Q: What does ωB97X-D3(BJ) give for gaseous SnH2(C2H4)⁻ (doublet, in loosely held pieces, anion of: (ethylene)dihydridotin)?
A: The minimum interatomic separation between Sn and H is 1.798 Å and the minimum interatomic separation between Sn and C is 4.441 Å.

Task: estimate the ωB97X-D3(BJ) result for gaseous SnH2(NH3)⁻ (doublet, in loosely held pieces, anion of: amminedihydridotin).
Answer: minimum interatomic separation between Sn and H 1.800 Å and tin–nitrogen distance 3.946 Å

Q: What does ωB97X-D3(BJ) give for gaseous SnH3(iPr)⁺ (doublet, in loosely held pieces, cation of: trihydrido(isopropyl)tin)?
A: The minimum interatomic separation between Sn and H is 1.739 Å and the minimum interatomic separation between Sn and C is 2.254 Å.

Task: estimate the ωB97X-D3(BJ) result for gaseous SnH2(NH2)2⁻ (doublet, anion of: diamidodihydridotin) (remark: the ion is at best metastable).
Answer: shortest center-to-ligand Sn-H distance 1.769 Å, max. central atom-ligand distance d(Sn-H) 1.852 Å, shortest center-to-ligand Sn-N distance 2.097 Å, max. central atom-ligand distance d(Sn-N) 2.199 Å, θ(H–Sn–H) 98 deg and H-Sn-N bond angle (min.) 90 deg